DFT results

crystal	system	method	remark	molecular adsorption energy, E(surface + molecule) − E(surface) − E(molecule) [eV]
methylated amorphous SiO2 with 2.8 Si-CH3/nm² and 1.4 OH/nm² (model of SiOCH)	HfI4 adsorbed, 1.45 nm² supercell	r2SCAN+rVV10	not checked against measurements; one patch of a glass that a learned potential made; the slab may have a lower form	-0.92